1. amorphous In-Ga-Zn oxide (In:Ga:Zn = 1:3:2), O atom (bonded to 2 Ga and 1 Zn; 2.67 Å from the defect) at interstitial H (charge -1; as a hydroxyl; nearest metals Zn at 2.4 Å, Zn at 2.5 Å, Zn at 2.8 Å, In at 2.9 Å and Ga at 2.9 Å): HSE06 on r2SCAN geometries (remark: such values missed their lab check; a learned potential made the glass; metals trap two of the electrons, and in HSE06 such forms are almost never as stable as charge +1) C_Q(¹⁷O) 5.38 MHz
2. amorphous In-Ga-Zn oxide (In:Ga:Zn = 4:2:3), O atom (bonded to 2 Ga and 2 Zn; 3.75 Å from the defect) at an O vacancy (charge +2; the missing O was bonded to 2 In, 1 Ga and 1 Zn; nearest metals Ga at 2.0 Å, In at 2.1 Å, In at 2.5 Å, Zn at 2.6 Å and Zn at 3.2 Å): DFT (r2SCAN) (remark: such values missed their lab check; a learned potential made the glass) C_Q(¹⁷O) -2.54 MHz, electric field gradient asymmetry parameter 0.65
3. a-InGaZnO4 model prepared by cooling at 270 K/ps, O atom (bonded to 2 In and 1 Ga; 2.52 Å from the defect) at an O vacancy holding two H (charge 0; as two H on metals; the missing O was bonded to 2 In and 2 Ga; nearest metals Ga at 1.8 Å, In at 2.1 Å, Ga at 2.4 Å, In at 2.5 Å and In at 3.6 Å): LAK on r2SCAN geometries (remark: such values missed their lab check; a learned potential made the glass) C_Q(¹⁷O) 4.38 MHz
4. amorphous phase of In-Ga-Zn-O with 1:1:4 cation stoichiometry, O atom (bonded to 1 Ga and 2 Zn; 3.02 Å from the defect) at an O vacancy (charge +2; the missing O was bonded to 2 Ga and 1 Zn; nearest metals Zn at 2.6 Å, Ga at 3.0 Å, Zn at 3.1 Å, Ga at 3.1 Å and In at 3.1 Å): HSE06 on r2SCAN geometries (remark: such values missed their lab check; a learned potential made the glass; includes a lasting rearrangement of the glass) C_Q(¹⁷O) 5.28 MHz